{"compound": "Al2CS", "space_group": "I-42d", "system": "S-site vacancy (V(S))", "method": "HSE06", "remark": "further charges may be stable", "ε(+2/+1) − Ev [eV]": 1.40, "Ec − ε(+2/+1) [eV]": 1.12, "ε(+1/0) − Ev [eV]": 1.58, "donor ionization energy (+1/0) [eV]": 0.94}
{"compound": "magnesium mercury cadmium selenide (MgHgCd2Se4)", "space_group": "I-42m", "system": "substitutional La impurity at the Hg site (La(Hg))", "method": "r2SCAN+rVV10 with HSE06 band edges", "ε(+1/0) − Ev [eV]": 1.59, "donor ionization energy (+1/0) [eV]": 0.01}
{"compound": "Ag2MgGeS4(110) surface", "space_group": "Pmn2_1", "system": "top layer Mg, then S", "method": "r2SCAN", "direction-averaged surface stress (tensile positive) [N/m]": -0.2}
{"compound": "SrCuInS3", "space_group": "P21/m", "system": "Cu on In's site, in the growth that favours it most", "method": "r2SCAN with HSE06 band edges", "remark": "further charges may be stable", "defect formation energy at mid-gap [eV]": 0.38}
{"compound": "bismuth gallium iridium sulfide (BiGaIr2S6)", "space_group": "P2_1/m", "system": "substitutional F impurity at the S site (F(S)), crystallographic site 2e at (0.05, 0.25, 0.8), synthesis conditions most favoring the defect", "method": "r2SCAN with HSE06 band edges", "formation energy at the VBM for charge state +1 [eV]": 0.57, "formation energy at the VBM for charge state 0 [eV]": 1.86, "formation energy at the VBM for charge state -1 [eV]": 2.33}
{"compound": "ZnSbN(001) surface", "space_group": "Cm", "system": "top layer N, then N and Sb", "method": "r2SCAN+rVV10", "workfunction [eV]": 4.65}
{"compound": "strontium calcium copper silicide (SrCaCuSi3)", "space_group": "Fmmm", "system": "(111) face, top layer 2 Si, then SrCa", "method": "r2SCAN", "workfunction [eV]": 3.73}
{"compound": "sodium praseodymium oxide (NaPrO2)", "space_group": "I4_1/amd", "system": "Na interstitial (Na(i)), in the growth limit that most favours this defect", "method": "r2SCAN with HSE06 band edges", "remark": "further charges may be stable", "defect formation energy at mid-gap [eV]": -0.02}
{"compound": "YAB (YAl3(BO3)4)", "space_group": "R32", "system": "B on Al's site", "method": "r2SCAN with HSE06 band edges", "remark": "further charges may be stable", "acceptor ionization energy (0/−1) [eV]": 6.31, "Ec − ε(0/−1) [eV]": 1.05, "ε(−1/−2) − Ev [eV]": 6.57, "Ec − ε(−1/−2) [eV]": 0.80}
{"compound": "intermetallic CaPdIn2(010) surface", "space_group": "Cmcm", "system": "top layer Ca, then 2 In", "method": "r2SCAN", "Δz of surface Ca (positive away from the slab center) [angstrom]": -0.19}
{"compound": "AgZnAsO4", "space_group": "I-4", "system": "Ag on the Zn site (Ag(Zn)), chemical potential limit: equilibrium with host decomposition phases", "method": "r2SCAN with HSE06 band edges", "remark": "further charges may be stable", "defect formation energy at mid-gap [eV]": 1.22}
{"compound": "GeO2", "system": "S migration by the vacancy mechanism, α-quartz, on O's site, paired with a vacancy of O, charge +2", "method": "RPA+ on HSE06's orbitals", "remark": "this method missed its lab check", "diffusion barrier along [0 0 1] [eV]": 2.95}